Computed values

Task: estimate the HSE06 + spin-orbit coupling result for a gallium arsenide/InAlP (In content 43.75%) heterostructure on a (001) GaAs substrate.
Answer: electron barrier from the first layer into the second 0.150 eV

Task: estimate the HSE06 + spin-orbit coupling result for an In0.4375Al0.375Ga0.1875P/gallium arsenide heterostructure on a (001) GaAs substrate.
Answer: electron barrier from the first layer into the second -0.227 eV

Q: What does HSE06 + spin-orbit coupling give for an In0.4375Al0.3125Ga0.25P/aluminum arsenide heterostructure on a (001) GaAs substrate?
A: The electron barrier from the first layer into the second is -0.148 eV.

Q: What does HSE06 + spin-orbit coupling give for AlAs0.375P0.1875Sb0.4375/AlAs0.5P0.5 on AlAs(001) (remark: the electron barrier from the first layer into the second and hole barrier from the first layer into the second missed their lab checks)?
A: The electron barrier from the first layer into the second is -0.136 eV.

Q: What does HSE06 + spin-orbit coupling give for an AlGaN (Al content 6.25%)/InAlN (In content 25%) heterostructure on a (10−10) GaN substrate?
A: The electron barrier from the first layer into the second is -0.067 eV and the calculated second layer's gap is 3.526 eV.

Task: estimate the HSE06 + spin-orbit coupling result for an InAlP (In content 43.75%)/Al0.25Ga0.75As0.6875P0.3125 heterostructure on a (001) In0.75Ga0.25P substrate.
Answer: electron barrier from the first layer into the second 0.070 eV

Task: estimate the HSE06 + spin-orbit coupling result for an AlAsP (P content 37.5%)/InAlP (In content 43.75%) heterostructure on a (001) GaAs substrate.
Answer: electron barrier from the first layer into the second 0.185 eV

Q: What does HSE06 + spin-orbit coupling give for an In0.375Ga0.625P0.375Sb0.625/InPSb (Sb content 6.25%) heterostructure on a (001) InP0.9375Sb0.0625 substrate?
A: The electron barrier from the first layer into the second is -0.324 eV and the calculated first layer's gap is 0.717 eV.

Task: estimate the HSE06 + spin-orbit coupling result for a SiSn (Sn content 12.5%)/SiGe (Ge content 43.75%) heterostructure on a (001) Ge substrate (remark: the electron barrier from the first layer into the second missed its lab check).
Answer: electron barrier from the first layer into the second 0.073 eV, hole barrier from the first layer into the second -0.157 eV and calculated first layer's gap 0.733 eV

Task: estimate the HSE06 + spin-orbit coupling result for an In0.4375Al0.4375Ga0.125P/gallium arsenide heterostructure on a (110) AlP0.75Sb0.25 substrate.
Answer: electron barrier from the first layer into the second -0.194 eV

Q: What does HSE06 + spin-orbit coupling give for In0.1875Al0.5625Ga0.25P/AlAs0.5625P0.4375 on AlAs0.4375P0.5625(001)?
A: The electron barrier from the first layer into the second is -0.141 eV.

Task: estimate the HSE06 + spin-orbit coupling result for a Hg0.0625Mg0.9375S0.9375Te0.0625/InAlP (In content 43.75%) heterostructure on a (110) Ge substrate (remark: this method failed a lab check: barrier for electrons).
Answer: electron barrier from the first layer into the second -0.007 eV

Q: What does HSE06 + spin-orbit coupling give for an Al0.25Ga0.75As0.375Sb0.625/InGaAs (In content 37.5%) heterostructure on a (001) InP substrate?
A: The electron barrier from the first layer into the second is -0.778 eV and the calculated first layer's gap is 1.030 eV.

Task: estimate the HSE06 + spin-orbit coupling result for a SiGe (Ge content 78.125%)/SiSn (Sn content 9.375%) heterostructure on a (001) Si0.5Ge0.5 substrate (remark: the electron barrier from the first layer into the second missed its lab check).
Answer: electron barrier from the first layer into the second -0.344 eV

Q: What does HSE06 + spin-orbit coupling give for an Al0.3125Ga0.6875As0.5625P0.4375/InAlP (In content 43.75%) heterostructure on a (001) GaAs substrate?
A: The electron barrier from the first layer into the second is -0.103 eV.

Task: estimate the HSE06 + spin-orbit coupling result for an AlPSb (Sb content 56.25%)/gallium arsenide heterostructure on a (001) GaAs substrate (remark: the electron barrier from the first layer into the second and hole barrier from the first layer into the second missed their lab checks).
Answer: electron barrier from the first layer into the second 0.075 eV and hole barrier from the first layer into the second 0.153 eV

Q: What does HSE06 + spin-orbit coupling give for an In0.5625Al0.4375P0.3125Sb0.6875/GaPSb (Sb content 93.75%) heterostructure on a (001) GaSb substrate?
A: The electron barrier from the first layer into the second is -0.200 eV and the calculated first layer's gap is 1.039 eV.